Computed values

chalcopyrite AgInSe₂, nickel substitutional on silver (Ni_Ag), site fraction 1/8 by DFT (PBEsol) -> net spin magnetisation per cell 1.076 Bohr magnetons, maximum site-projected spin moment 0.720 Bohr magnetons
IrNbTa₂ (No. 131), neutral niobium-on-iridium antisite (Nb_Ir), 32-atom supercell, referenced to the pure elements by rev-vdW-DF2 (remark: doubtful: it includes the strain energy of another functional's geometry) -> ΔE_f 2.1 eV
AlAu₄Ga₃Sr₂ (No. 115), neutral gallium self-interstitial (Gaᵢ), 30 atoms per supercell by DFT (PBEsol) -> density of states within about 0.4 eV of the Fermi energy 0.401 states/eV per atom
Br₆MnTl₂ (No. 225) by DFT-LDA -> calculated band-gap energy 0.3 eV
Ba₂LaO₆Ru (No. 2), cobalt substitutional on ruthenium (Co_Ru), site fraction 1/4 by BLYP (remark: not the ground state; doubtful: it includes the strain energy of another functional's geometry) -> substitution energy 1.9 eV
double perovskite Ca₂FeO₆Os by r2SCAN meta-GGA -> volume 11 Å³ per atom
(112̄0) PdRh₂Ru surface (No. 166), 4.0 Å slab by r2SCAN meta-GGA -> density of states within about 0.2 eV of the Fermi energy 1.711 states/eV per atom
CdO₆TeTi (No. 149) by HSEsol -> m_e* 0.47 mₑ
(100) AlAu₂ surface (No. 62), 10.2 Å slab by DFT (PBEsol) -> surface formation energy 1.3 J m-2
ordered Mg₀.₂₅Zn₀.₇₅S (No. 25), selenium substitutional on sulfur (Se_S) (next to 2 Mg and 2 Zn), site fraction 1/16 by r2SCAN meta-GGA -> substitution energy 0.4 eV
(100) AsCuSe₂ surface (No. 33), 11.4 Å slab by r2SCAN meta-GGA (remark: doubtful: the cell's symmetry or starting geometry may have kept it from a lower structure) -> calculated direct band gap 0.576 eV
(010) Hf₂MoPtSi₂ surface (No. 31), 13.4 Å slab by r2SCAN meta-GGA -> E_vac − E_F 4.7 eV
SrAgCrSe3 (P21/m) by HSE06 hybrid DFT -> calculated max. energy gap near E_F 0.897 eV, calculated highest occupied to lowest unoccupied eigenvalue gap 0.897 eV, maximum site-projected spin moment 3.209 Bohr magnetons
Ge5S2Se2Te (Cm) by rev-vdW-DF2 -> heat of formation -0.3 eV atom⁻¹
Sb₂Se₂SnTe₃ (No. 1) by r2SCAN+D3(BJ) -> calculated band-gap energy 1.0 eV
PdIn2 (C2/m), Sn substituting for In (11-fold site), 1 in 24 by DFT (PBEsol) -> substitution energy -0.1 eV
Ge7C (Imm2) by HSE06 hybrid DFT -> calculated highest occupied to lowest unoccupied eigenvalue gap 0.102 eV
(110) Pb₆S₅Te surface (No. 10), 7.3 Å slab by HSE06 hybrid DFT -> mean nearest-neighbor separation 2.724 Å, slab thickness between the outermost nuclei 6.072 Å, smallest interatomic separation 2.647 Å
In₄La₃Mg₂ (No. 12), neutral magnesium-site vacancy (V_Mg), 36 atoms per supercell by r2SCAN meta-GGA -> mean radial displacement of the defect's first coordination shell (positive outward) -0.067 Å, maximum change in position of a host atom 0.683 Å
AsSi₅Y₈ (No. 82), neutral yttrium-site vacancy (V_Y) (site 1 of 2), 28 atoms per supercell by r2SCAN meta-GGA -> density of states within about 0.4 eV of the Fermi energy 0.323 states/eV per atom
NbO₅W (No. 129) by WC -> calculated band-gap energy 0.0 eV
(101̄0) Ir₇Rh₂ surface (No. 162), 8.1 Å slab by HSE06 hybrid DFT -> E_vac − E_F 4.6 eV
(112̄0) MnO₆SrTe surface (No. 149), 7.6 Å slab by r2SCAN meta-GGA -> electron affinity 4.9 eV
Al₂CrIr (No. 225) by DFT (PBEsol) -> unit-cell edge length a 5.988 Å, density ρ 9.223 g/cm3, mean nearest-neighbor separation 2.593 Å, smallest interatomic separation 2.593 Å